First-principles data

PET-OMat-S (machine-learned potential) predicts that BiRbSr (P4/nmm) has a bulk modulus B of 13 GPa.
GGA-PBEsol gives AgClSeSr (P4/nmm) a bulk modulus B of 45 GPa.
GGA-PBEsol predicts that Ba3SeTe2 (Immm) has a bulk modulus B of 34 GPa.
vdW-DF-cx predicts that F3InMg (Pm-3m) has a bulk modulus B of 77 GPa.
PET-MAD-S 1.6 (machine-learned potential) predicts that Au4BrClCs6 (I4/mmm) has a bulk modulus B of 13 GPa.
GGA-PBEsol gives At2Cs2K2O (I4/mmm) a bulk modulus B of 12 GPa.
GGA-PBEsol predicts that ordered PbS0.4Se0.6 (I4/mmm) has a bulk modulus B of 56 GPa.
GGA-PBEsol predicts that LiMgNaS2 (P3m1) has a bulk modulus B of 38 GPa.
PET-OMat-S (machine-learned potential) gives Mo9TaTi2 (Immm) a bulk modulus B of 220 GPa.
GGA-PBEsol gives K2PdSe2 (Cmc21) a bulk modulus B of 30 GPa.
PET-OMat-S (machine-learned potential) predicts that Al2Cu2IrNiW2 (P-4m2) (remark: doubtful: it relaxed to a cell whose proportions differ from the given one's by over 8%) has a bulk modulus B of 197 GPa.
SevenNet-0 (machine-learned potential) gives Au2In2MgSr (P-3m1) a bulk modulus B of 50 GPa.